{"formula": "MgO", "case": "N_O–N_O complex, charge +1, spin 1/2, about D2h symmetry, nucleus: Mg with 5 O at 2.07 to 2.12 Å and 1 N at 2.25 Å, 2.25 Å from the atom with the most spin, mean of 4 alike", "xc": "r²SCAN on HSE06 geometries", "remark": "this charge is never the stable one", "CQ(²⁵Mg) [MHz]": 3.49, "integrated spin magnetization in the atom's Voronoi volume [electrons]": 0.028}